Calculated properties

MACE-MPA-0 (machine-learned potential) run on intermetallic Mn2Cu3Ni3 (space group P-4m2) finished: compression modulus = 152 GPa
AM05 run on ferroelectric lithium niobate, uniaxial ε_[1-100] = -3%, ε⊥ = 0 (remark: doubtful) finished: average electron effective mass = 1.09 m₀